Calculated properties

## beta-LiPb [Pm-3m]
DFT-PBE results
formation energy: -0.29 eV/atom
experimental value: formation enthalpy -61.2 kJ/mol (β-brass type, 298 K)

## Pd₂SiGe [Pmc2₁]
PET-OMAD-S (machine-learned potential) results
formation energy: -0.56 eV/atom

## FeSb₂ [Pnnm]
DFT-PBE results
remark: doubtful: it includes the strain energy of another functional's geometry
formation energy: -0.02 eV/atom
experimental value: formation enthalpy -15.1 kJ/mol (298 K)

## TaVN2 [P-6]
DFT-PBE results
remark: doubtful: it includes the strain energy of another functional's geometry
formation energy: -1.12 eV/atom

## Co₂Cu [P-3m1]
DFT-PBEsol results
formation energy: 0.07 eV/atom

## Cs₄Sn₃PbCl₁₂ [Im-3m]
DFT-PBEsol results
formation energy: -1.50 eV/atom

## TiVSi₄ [Amm2]
MACE-MPA-0 (machine-learned potential) results
formation energy: -0.44 eV/atom

## RuPd2NiSi8 [Cm]
MACE-MPA-0 (machine-learned potential) results
formation energy: -0.28 eV/atom

## Al2In4N3P3 [Cm]
DFT (LDA) results
remark: doubtful: it includes the strain energy of another functional's geometry
formation energy: -0.29 eV/atom

## HfTiSi₄ [Amm2]
DFT-PBE results
formation energy: -0.56 eV/atom

## Te₅Se [P2]
rSCAN results
remark: doubtful: it includes the strain energy of another functional's geometry
formation energy: 0.00 eV/atom

## Zr₄NiPd₃Sn₄ [P-43m]
PET-OMat-S (machine-learned potential) results
formation energy: -0.76 eV/atom

## CdMgTe₂ [P3m1]
DFT-PBEsol results
remark: doubtful: it includes the strain energy of another functional's geometry
formation energy: -0.59 eV/atom

## WMoTe₄ [Pmmn], two-dimensional (2D) nanosheet, thickness 1 layer
DFT (LDA) results
remark: doubtful: it includes the strain energy of another functional's geometry
formation energy: -0.13 eV/atom

## Sc₃PO₇ [R3m]
DFT (LDA) results
formation energy: -3.52 eV/atom

## HfSnO₄ [P2/c]
DFT-PBE results
formation energy: -2.54 eV/atom